* Mn atom dissolved interstitially in amorphous Al<sub>2</sub>O<sub>3</sub>, charge state q = 0, lowest-energy site per supercell, averaged over supercells: r2SCAN (remark: this method missed its lab check; a learned potential made the glass; an electronic state is unsure) distance from Mn to its nearest atom 2.01 Å